Calculated properties

Compound & Symmetry & Case & Method & Remark & Result \\
\hline
Ru & P6$_3$/mmc & nearest-neighbor V$_{\mathrm{Ru}}$–N$_{\mathrm{i}}$ pair & RPBE & not checked against measurements & formation energy relative to that of N's most stable site 1.42 eV \\
Rh & Fm-3m & interstitial N next to a vacancy of Rh & RPBE & not checked against measurements & formation energy relative to that of N's most stable site 0.88 eV \\
CuAl & C2/m & N$_{\mathrm{i}}$ defect, cell with β = 125° & PBEsol & not checked against measurements; a lower pair with a displaced host atom isn't counted & formation energy relative to that of N's most stable site (extreme Cu-rich limit, where a native defect costs no energy) 0.03 eV; formation energy relative to that of N's most stable site (chemical potentials midway between their two extremes) 0.26 eV \\
Rh$_2$Si & Pnma & N$_{\mathrm{i}}$ defect & RPBE & not checked against measurements & formation energy relative to that of N's most stable site (extreme Si-rich limit, where a native defect costs no energy) 0.70 eV; formation energy relative to that of N's most stable site (chemical potentials midway between their two extremes) 0.05 eV \\